Computed values

* Pd$_7$Al in Fm$\bar{3}$m, neutral palladium-on-aluminum antisite (Pd$_{\mathrm{Al}}$), 32-atom supercell: DFT-r2SCAN D(E) averaged from about 0.4 eV below to about 0.4 eV above E$_F$ 1.226 states/eV per atom
* SnGe$_2$SiTe$_5$S$_3$ in P1: DFT-PBEsol (remark: doubtful) harmonic mean of the directional hole effective masses 0.700 mₑ
* Ta2Al, (101) film, about 10 Å thick, with Ga for the outermost Al: v2-sregTM D(E) averaged from about 0.2 eV below to about 0.2 eV above E$_F$ 0.794 states/eV per atom
* MgCdSSe in Pmn2$_1$, (110) facet, slab thickness = 10.8 Å: DFT-HSE06 surface energy σ 0.4 J m-2